Simulation summary

We ran PET-OMat-S (machine-learned potential) on NiSe2 in #164 (remark: doubtful: it includes the strain energy of another functional's geometry) and found that its energy relative to the pyrite phase is -49.13 meV per atom.